We ran GGA-PBEsol on Hf2TiC3 [P-3m1] (remark: without LO-TO splitting) and found that its highest Γ-point phonon frequency is 681 1/cm.